Simulation summary

Within PBEsol+U, LiAgPbMnCl₆ (space group R3, no. 146) (remark: doubtful: it includes the strain energy of another functional's geometry) is found to have a mixing energy relative to Ag₂PbMnCl₆ and Li₂PbMnCl₆ in the R-3 structure of 1.852 meV/atom.